First-principles data

- Tl$_{2}$MnGeTe$_{4}$ in No. 121: r²SCAN bulk modulus K 24 GPa